With PBE+D3, we obtain for Si incorporated on the As sublattice in Ga3AsSb2 [I-4m2, no. 119] (1 out of 5) a substitution energy E_sub of 1.05 eV.

With optB88-vdW, we obtain for Cd incorporated on the Ti sublattice (site 2 of 2) in Ti4C3 [R-3m, no. 166] (1 out of 16) (remark: doubtful: it includes the strain energy of another functional's geometry) a substitution energy E_sub of 2.95 eV.